transition-state theory on rev-vdW-DF2//r2SCAN+rVV10 gives the reaction NH2* + Si(nBu)(OH)3 → C4H11O3Si* + NH3 (Si(nBu)(OH)3 = butyltrihydroxysilane) on amorphous Si3N4 with surface densities of 4.3 NH2 and 4.3 NH per nm² (10 Pa gas pressure, 1.16 nm² cell) (remark: this method missed its lab check on sticking probabilities; its edge-sharing tetrahedra may be unusually reactive; one patch of a glass that a learned potential made; the slab has a lower form; with estimated vibrations) an Arrhenius activation energy at 250 °C, relative to the adsorbed state of 1.03 eV, a log10 of the first-order rate constant for reaction of the adsorbed species, in s⁻¹, at 250 °C of 2.4, a log kb (base 10, backward reaction, s⁻¹) at 250 °C of 0.2 and a log10 of the reaction probability per surface collision at 250 °C of -6.1.
transition-state theory on r2SCAN+rVV10 predicts that the reaction Mo(MeCp)(CO)2(NO) → Mo(MeCp)(CO)(NO)* + CO (Mo(MeCp)(CO)2(NO) = dicarbonyl(methylcyclopentadienyl)(nitrosyl)molybdenum) at a full inhibitor layer of (dimethylamino)trimethylsilane (bound by SiMe3(NMe2) + H* → SiC3H9* + C2H7N; 2.7 per nm²), less one molecule per cell, on amorphous Al2O3 surface with an OH density of 7.2 nm⁻² (10 Pa gas pressure, 1.11 nm² cell) (remark: not checked against measurements; from a constrained structure, not a true saddle; one patch of a glass that a learned potential made; the slab has a lower form; the true top may be higher; with estimated vibrations) has an Arrhenius activation energy at 250 °C, relative to the adsorbed state of 0.81 eV, a log10 of the first-order pre-exponential factor for reaction of the adsorbed species in s⁻¹ at 250 °C of 13.1, a log10 of the first-order rate constant for reaction of the adsorbed species, in s⁻¹, at 250 °C of 5.3, a log kb (base 10, backward reaction, s⁻¹) at 250 °C of 6.6 and a log10 of the reaction probability per surface collision at 250 °C of -6.5.
transition-state theory on rev-vdW-DF2//r2SCAN+rVV10 gives the reaction Zr(NMe2)4 → C8H23N4Zr* + H* (by C-H scission; Zr(NMe2)4 = tetrakis(dimethylamido)zirconium) at a full inhibitor layer of acetic acid (bound by AcOH → C2H3O2* + ½ H2; 7.4 per nm²), less one molecule per cell, on bare W(110) (1.48 nm² cell, gas at 10 Pa) (remark: not checked against measurements; an unconfirmed saddle; with estimated vibrations) an Arrhenius activation energy at 250 °C, relative to the adsorbed state of 1.96 eV, a log10 of the first-order rate constant for reaction of the adsorbed species, in s⁻¹, at 250 °C of -10.9 and a log10 of the reaction probability per surface collision at 250 °C of -26.6.
transition-state theory on r2SCAN+rVV10 predicts that the reaction O-H* + AlMe3 → O-AlMe2* + CH4 (AlMe3 = trimethylaluminium) on TiN(111) capped by 1 ML O in the next-layer N positions, with one in three O bearing H (10 Pa gas pressure, 0.93 nm² cell) (remark: this method missed its lab check on sticking probabilities) has an Arrhenius activation energy at 250 °C, relative to the adsorbed state of 0.11 eV, a log10 of the first-order pre-exponential factor for reaction of the adsorbed species in s⁻¹ at 250 °C of 13.0, a log10 of the first-order rate constant for reaction of the adsorbed species, in s⁻¹, at 250 °C of 11.9, a log kb (base 10, backward reaction, s⁻¹) at 250 °C of 4.9 and a log10 of the reaction probability per surface collision at 250 °C of 0.0.
transition-state theory on HSE06-D3(BJ)//r2SCAN+rVV10 gives the reaction O-H* + WF6 → O-WF5* + HF at a full inhibitor layer of (dimethylamino)trimethylsilane (bound by SiMe3(NMe2) + H* → SiC3H9* + C2H7N; 2.8 per nm²), less one molecule per cell, on amorphous SiO2 surface with an OH density of 4.1 nm⁻² (10 Pa gas pressure, 1.45 nm² cell) (remark: not checked against measurements; one patch of a glass that a learned potential made; the slab has a lower form; with estimated vibrations) an Arrhenius activation energy at 400 °C, relative to the adsorbed state of 1.07 eV, a log10 of the first-order rate constant for reaction of the adsorbed species, in s⁻¹, at 400 °C of 3.5, a log kb (base 10, backward reaction, s⁻¹) at 400 °C of 9.1 and a log10 of the reaction probability per surface collision at 400 °C of -9.6.
transition-state theory on ωB97M-V//r2SCAN+rVV10 predicts that the reaction O-H* + SiMe3(NEt2) → O-SiMe3* + HNEt2 (SiMe3(NEt2) = (diethylamino)trimethylsilane) on amorphous HfO2 surface with an OH density of 6.7 nm⁻² (10 Pa gas pressure, 1.19 nm² cell) (remark: r2SCAN+rVV10 missed its lab check on sticking probabilities; one patch of a glass that a learned potential made; the saddle covers only part of the step) has an Arrhenius activation energy at 250 °C, relative to the adsorbed state of 0.87 eV, a log10 of the first-order rate constant for reaction of the adsorbed species, in s⁻¹, at 250 °C of 2.6, a log kb (base 10, backward reaction, s⁻¹) at 250 °C of -1.2 and a log10 of the reaction probability per surface collision at 250 °C of -6.5.
transition-state theory on HSE06-D3(BJ)//r2SCAN+rVV10 predicts that the reaction MoCl5 → MoCl4* + Cl* on hydroxylated monoclinic ZrO2(-111), with 4.5 bridging OH per nm² (1.33 nm² cell, gas at 10 Pa) (remark: r2SCAN+rVV10 missed its lab check on sticking probabilities; an unconfirmed saddle; includes a rearrangement of the surface; other bonds change too; the saddle may be that of another motion; with estimated vibrations) has an Arrhenius activation energy at 250 °C, relative to the adsorbed state of 0.41 eV, a log10 of the first-order rate constant for reaction of the adsorbed species, in s⁻¹, at 250 °C of 8.9 and a base-10 logarithm of the per-site forward rate in s⁻¹ at 250 °C, assuming no reverse reaction of 4.1.
transition-state theory on optB88-vdW//r2SCAN+rVV10 predicts that the reaction N-H* + Hf(NMe2)4 → N-Hf(NMe2)3* + HNMe2 (Hf(NMe2)4 = tetrakis(dimethylamido)hafnium) on AlN(0001), with NH2 on three in four of the top Al atoms and NH3 on the rest (1.00 nm² cell, gas at 10 Pa) (remark: r2SCAN+rVV10 missed its lab check on sticking probabilities; crowded by its periodic images; the polar slab has an unscreened field) has an Arrhenius activation energy at 250 °C, relative to the adsorbed state of 0.70 eV, a log10 of the first-order rate constant for reaction of the adsorbed species, in s⁻¹, at 250 °C of 4.4 and a log10 of the reaction probability per surface collision at 250 °C of -7.3.